Compound & Space group & Theory & Remark & Result \\
\hline
ordered Na$_{0.5}$Li$_{1.5}$O & P$\bar{4}$m2, tetragonal & PET-MAD-S 1.6+D3(BJ) (machine-learned potential) & without LO-TO splitting & ω$_{max}$(Γ) 645 cm-1 \\
Sb$_{3}$GaS$_{4}$Te$_{2}$ & Cm, monoclinic & LDA & - & density of states N(E) averaged over approximately E$_{F}$ ± 0.2 eV 0.251 states/eV per atom \\
hexagonal CsMgCl3 & P63/mmc & PET-OMAD-S+D3(BJ) (machine-learned potential) & - & volume per atom 25.7 A^3/atom \\
Cs$_{2}$GeF$_{4}$Br$_{2}$ & I4/mmm, tetragonal & LDA & - & E$_{form}$ -2.52 eV atom⁻¹ \\